## alpha-cristobalite SiO2 (101) surface carrying 4.9 × 10¹⁴ single silanols/cm², band of the Si-Cl stretch of Cl bonded to Si (one mode per cell) at the reacting site after the step O-H* + SiMe3Cl → O-SiMe2Cl* + CH4, in-plane cell area of 1.6 nm²
DFT (PBEsol) results
remark: not checked against measurements; the product may have lower forms; less sure, as it couples to atoms that were held; rough, from few k-points
in-plane infrared intensity Ix + Iy per cell: 61 km/mol